Formula & Symmetry & System & Functional & Electron affinity [eV] \\
\hline
InAlPAs (11-20) & P3m1 & 8.2 Å thin film & PBE & 3.84 \\